1. GeHF⁻ + H dissociation channel of isolated GeH2F⁻: ωB97M-V//ωB97X-D3(BJ) (remark: not checked against measurements) dissociation energy D_0 2.93 eV
2. adsorbate-free Co (0001) facet, C atom (bonded to 3 H and C) of intact adsorbed MeCHO, θ = 1.19 nm⁻²: RPBE ΔSCF on r2SCAN+rVV10 geometries C 1s core-electron binding energy (CEBE) from EF on a scale anchored to one measured line 284.56 eV
3. a-In–Ga–Zn–O with cation ratio In:Ga:Zn = 4:1:1, O atom (bonded to 2 In and 1 Ga; 2.43 Å from the defect) at an O vacancy (charge +2; the missing O was bonded to 3 In and 1 Ga; nearest metals In at 2.2 Å, In at 2.4 Å, Ga at 2.6 Å, In at 2.8 Å and In at 3.8 Å): HSE06 on r2SCAN geometries (remark: such values missed their lab check; a learned potential made the glass) ¹⁷O NMR quadrupolar coupling parameter C_Q 6.04 MHz
4. an isolated pair of neutral P and Te atoms, lowest electronic state found, relative to the separate atoms: scalar-relativistic MP2 (remark: not checked against measurements) V(r = 1.6 Å) 9.055 eV, V(r = 1.8 Å) 1.033 eV, V(r = 2 Å) -1.986 eV, V(r = 2.2 Å) -2.964 eV
5. p(2×1)-O/Mo(110) (0.5 ML, threefold hollow), surface Mo atom (bonded to 2 O and 10 Mo, and to C of the adsorbate; 1.2 Å below the adsorbate-free surface's top heavy atom; one of 2 alike) beside reacted Mo(CO)6 (split into C5MoO5 (on Mo and O) and CO (on Mo)), θ = 0.89 nm⁻²: r2SCAN on r2SCAN+rVV10 geometries (remark: other products may be lower) initial-state Bader charge of Mo (no core hole) 0.70 e, QTAIM charge of Mo in the presence of the core hole, including the hole's charge 0.23 e
6. bare C54-TiSi2(001), reaction Mo(MeCp)(CO)2(NO) → Mo(MeCp)(CO)2* + NO* (Mo(MeCp)(CO)2(NO) = dicarbonyl(methylcyclopentadienyl)(nitrosyl)molybdenum), 1.57 nm² cell: RPBE//r2SCAN+rVV10 (remark: not checked against measurements; the slab has a lower form) reaction energy from the separated reactants to the adsorbed products -2.56 eV
7. amorphous InGaZnO4, O atom (bonded to 3 In and 1 Zn; 3.36 Å from the defect) at an O vacancy (charge +2; the missing O was bonded to 1 In and 2 Ga; nearest metals In at 2.1 Å, Ga at 2.6 Å, Ga at 2.7 Å, Ga at 2.8 Å and Zn at 3.0 Å): HSE06 on r2SCAN geometries (remark: such values missed their lab check; a learned potential made the glass; includes a lasting rearrangement of the glass) ¹⁷O NMR quadrupolar coupling parameter C_Q -2.90 MHz
8. the gas-phase dissociation TiF2Cl → TiF2 + Cl: B2GP-PLYP-D3(BJ)//ωB97X-D3(BJ) (remark: not checked against measurements) D_0 4.76 eV
9. aqueous cleavage of the Si-O bond of SiF2-O in the ring SiF2O(SiH2O)4 (a cluster model of SiO2) by water, associative reaction in pure water with 3 more waters included explicitly: r2SCAN-D4/SMD//B3LYP-D4 (remark: this method missed its lab check) largest free energy barrier at 25 °C measured from the reactants or any preceding minimum 38.6 kJ mol⁻¹, log10 of the reaction rate per bond in 1/s from the Eyring equation for pure water at 25 °C 6.0
10. gaseous HfH, name: hafnium monohydride: B2GP-PLYP-D3(BJ)//ωB97X-D3(BJ) (remark: not checked against measurements; includes a large, rough spin-orbit shift) vertical ionization energy 6.81 eV, adiabatic ionization energy (AIE) 6.75 eV
11. surface reaction CH3C(O)CHC(CH2)O* + O* ⟶ CH2C(O)CHC(CH2)O* + OH* on the Rh(111) slab: rev-vdW-DF2 (remark: not checked against measurements) surface reaction energy ΔE, each adsorbate in its own cell -0.11 eV
12. amorphous HfO2, reaction Hf-O + NH3 → Hf-NH2 + H-O of one molecule with one Hf-O bond, at one 2.04 Å bond picked as typical, with the attacked Hf bonded to 6 O, and the leaving O to 3 Hf at angles of 103° and 140° to the bond: r2SCAN+rVV10 (remark: this method missed its lab check on reaction energies; a learned potential made the glass; other bonds change too; the search is unsure in glasses with a metal; the attacked bond doesn't fully break; counted from a lower form of the glass) energy of the product minus that of the free molecule plus the empty glass 1.51 eV
13. beta-gallium sesquioxide (space group C2/m), C–Mg defect pair (C_O–Mg_Ga), global-minimum configuration found for each charge state: HSE06 hybrid DFT (remark: the pair may not be bound; the supercell may bias an open shell's anisotropy; not checked against measurements) P_min (q = -2, EF at VBM), lowest principal value of the elastic dipole tensor Pij (P > 0 for expansion) 14.0 eV, intermediate principal component of the defect elastic dipole in charge state -2, Fermi energy at the valence-band maximum, positive for a defect that expands the host 14.8 eV, largest elastic dipole eigenvalue at charge -2, Fermi energy at the valence-band maximum (positive if the lattice expands) 16.5 eV
14. gas-phase electron-impact dissociative ionization e + WBr3 → WBr2⁺ + Br + 2e: ωB97M-V//ωB97X-D3(BJ) (remark: not checked against measurements) thermodynamic threshold (T = 0 K) 11.66 eV
15. clean, distorted cubic TaN(100) surface, surface Ta atom (bonded to H and 5 N; 0.5 Å below the adsorbate-free surface's top heavy atom) beside reacted AsH3 (split into AsH2 (on Ta) and H (on Ta)), θ = 0.65 nm⁻²: RPBE ΔSCF on r2SCAN+rVV10 geometries (remark: its lab check passed, but had no case like this; the thin slab distorts; the surface is metastable, as it has a lower form; the slab is probably too thin, so it may be 0.4 eV off; its calibration, in a metal, may not carry over; other products may be lower) Ta 4f7/2 core-electron binding energy (CEBE) from EF on a scale anchored to one measured line 23.67 eV
16. C (space group Fd-3m), N on C's site next to O on C's site, in its lowest form at each charge: DD-r2SCAN (+/0) charge transition level above the VBM 2.44 eV, pressure coefficient of ε(+1/0) − EV 11 meV/GPa, pressure coefficient of the (+1/0) transition level relative to the conduction band, as depth below the CBM -6 meV/GPa